[DFT (r2SCAN)] tetragonal HfO2, hafnium-site yttrium (Y_Hf) (remark: this charge state isn't settled): nearest-neighbour distance d_NN of Y (neighbour: O), charge +1 = 2.18 Å, Y dopant offset from the lattice site at q = +1 = 0.07 Å
[hybrid DFT (HSE06)] vacancy-compensated Al-doped Pca2₁ Hf0.5Zr0.5O2, Al on 6.25% of cation sites and vacancies on 1.56% of O sites, stress-free, one quasi-random Hf15Zr15Al2O63 cell, single domain, axis 1 the long one and 3 along the polarization as counted from fluorite (remark: not checked against measurements): piezoelectric stress coefficient e33 = -1.12 C m⁻², piezoelectric stress coefficient e31 = -1.80 C m⁻², piezoelectric stress coefficient e32 = -1.48 C m⁻², piezoelectric stress coefficient e15 = -0.29 C m⁻², piezoelectric stress coefficient e24 = 0.85 C m⁻²
[ωB97M-V//PBE0-D3(BJ)] gas-phase reaction CF3CHCHC(CF3)O → CF2CCHC(CF3)O + HF (remark: not checked against measurements): molar enthalpy of reaction at 298 K = 192.4 kJ mol⁻¹
[hybrid DFT (HSE06)] 4H-SiC (P63mc), B on C's site next to a vacancy of C, 4H polytype, charge 0, spin 1/2, on the quasi-cubic site of C and the quasi-cubic site of C, about C1 symmetry, nucleus: Si with 2 C at 1.87 Å and 1 B at 1.92 Å, 3.23 Å from the atom with the most spin (remark: the isotropic part lacks core polarization): ²⁹Si principal hyperfine coupling constant (smallest in magnitude) = -76.8 MHz, intermediate-magnitude principal value of the ²⁹Si hyperfine tensor = -79.1 MHz, largest-magnitude principal value of the ²⁹Si hyperfine tensor = -109 MHz